Simulation summary

The reaction OH* + AcOH → OAc* + H2O (AcOH = acetic acid) on native oxide of tungsten, modeled as amorphous WO3 with 4.1 OH per nm² (1.46 nm² cell, gas at 10 Pa) was studied in transition-state theory on optB88-vdW//r2SCAN+rVV10 (remark: r2SCAN+rVV10 missed its lab check on sticking probabilities; from a constrained structure, not a true saddle; one patch of a glass that a learned potential made; with estimated vibrations), where its Arrhenius activation energy of the reaction from the adsorbed state (250 °C) equals 1.20 eV, its log10 of the rate constant of the reaction from the adsorbed state in s⁻¹ (250 °C) equals 2.5 and its log10 of the reaction probability per collision (250 °C) equals -4.6.
The reaction O-H* + SiMe2(NMe2)2 → O-SiMe2(NMe2)* + HNMe2 (SiMe2(NMe2)2 = bis(dimethylamino)dimethylsilane) on a-SiO2 with a surface OH coverage of 4.1 per nm² (1.45 nm² cell, gas at 10 Pa) was studied in transition-state theory on r2SCAN+rVV10 (remark: this method missed its lab check on sticking probabilities; one patch of a glass that a learned potential made; the slab has a lower form), where its Arrhenius activation energy of the reaction from the adsorbed state (250 °C) equals 0.60 eV, its log10 of the prefactor of the reaction from the adsorbed state in s⁻¹ (250 °C) equals 11.3, its log10 of the rate constant of the reaction from the adsorbed state in s⁻¹ (250 °C) equals 5.5, its log10 of the reverse rate constant in s⁻¹ (250 °C) equals 1.1 and its log10 of the reaction probability per collision (250 °C) equals -2.9.